r2SCAN with half a core hole run on amorphous InGaZnO_x (In/Ga/Zn molar ratio 5/1/6), O atom (neighbours Zn at 1.96 Å (which has 4 O), Zn at 2.02 Å (4 O), Zn at 2.08 Å (3 O), In at 2.26 Å (6 O); 2.35 Å from the defect) at an O vacancy (charge 0; the missing O was bonded to 4 Zn; nearest metals Zn at 1.6 Å, Zn at 1.6 Å, Zn at 1.7 Å, Zn at 2.1 Å and Ga at 3.5 Å), 1 eV broadening, energies calibrated against the measured ZnO peak (remark: not checked against measurements; a learned potential made the glass) finished: peak absorption cross section at the oxygen K edge (1st peak out of 2) = 1.45 Mb, O K-edge absorption cross section at the 2nd of 2 peaks = 0.58 Mb
r2SCAN on HSE06 geometries run on α-Al2O3 (R-3c), Ca on Al's site next to N on O's site, charge +1, spin 1/2, about C1 symmetry, nucleus: Ca with 5 O at 2.09 to 2.50 Å and 1 N at 2.40 Å, part of the defect, 2.4 Å from the atom with the most spin (remark: this charge is never the stable one; the isotropic part lacks core polarization) finished: A_iso(⁴³Ca) = 1.47 MHz, anisotropic ⁴³Ca hyperfine constant b (A∥ = a + 2b) = -0.20 MHz